{"compound": "LaMn2GeSi", "space_group": "I4mm, no. 107", "method": "DFT (PBEsol)", "average DOS within approximately ±0.4 eV of the Fermi level [states/eV per atom]": 0.699, "DOS spin polarization near EF [%]": -20.59, "largest atomic spin magnetic moment [μ_B]": 1.887}
{"compound": "CoNiCu2", "space_group": "P3m1, no. 156", "system": "Al dopant on a Ni site (next to 6 Cu and 6 Ni), x_Al = 25%", "method": "DFT (PBEsol)", "average DOS within approximately ±0.4 eV of the Fermi level [states/eV per atom]": 0.702, "DOS spin polarization near EF [%]": -32.30, "net spin magnetisation per cell [μ_B]": 7.332, "largest atomic spin magnetic moment [μ_B]": 1.694}
{"compound": "rhombohedral MoB2", "system": "Cu dopant on a Mo site, 1 in every 8 substituted", "method": "r2SCAN meta-GGA", "average DOS within approximately ±0.4 eV of the Fermi level [states/eV per atom]": 0.284}
{"compound": "PbFCl-type EuOCl", "system": "neutral Li interstitial, 24-site supercell", "method": "r2SCAN meta-GGA", "average DOS within approximately ±0.4 eV of the Fermi level [states/eV per atom]": 0.511, "DOS spin polarization near EF [%]": 100, "net spin magnetisation per cell [μ_B]": 49, "largest atomic spin magnetic moment [μ_B]": 5.975}
{"compound": "YAu3", "space_group": "Pmmn, no. 59", "system": "Zn dopant on an Au site (site 1 of 2), 1 in every 24 substituted", "method": "r2SCAN+SOC", "average DOS within approximately ±0.4 eV of the Fermi level [states/eV per atom]": 0.349}
{"compound": "Ti2RuAl3", "space_group": "P63/mmc", "system": "neutral H interstitial, 36-atom cell", "method": "rev-vdW-DF2", "average DOS within approximately ±0.4 eV of the Fermi level [states/eV per atom]": 0.898}
{"compound": "PtAg3", "space_group": "Pm-3m, no. 221", "method": "rSCAN", "average DOS within approximately ±0.4 eV of the Fermi level [states/eV per atom]": 0.297}
{"compound": "Ta3RuSe8", "space_group": "Cm", "system": "Sb substituting for Se (site 3 of 4), 1 in 16", "method": "rVV10", "remark": "doubtful: it relaxed to a cell whose proportions differ from the given one's by over 8%", "average DOS within approximately ±0.4 eV of the Fermi level [states/eV per atom]": 0.497}